Calculated properties

[r²SCAN+rVV10] bare W(110), HfCl4 adsorbed on a full inhibitor layer of 1,3-diisopropylimidazol-2-ylidene (bound by IiPr → C9H15N2* + ½ H2; 1.3 per nm²), less one molecule per cell,, 1.48 nm² cell: d_min(Cl_molecule–W_surface) = 2.60 angstrom, d_min(Hf_molecule–W_surface) = 2.54 angstrom, Δz of the precursor's Hf from the undisturbed layer's top heavy atom, positive above it = -1.3 angstrom, adsorbate net charge from Bader analysis = -0.95 e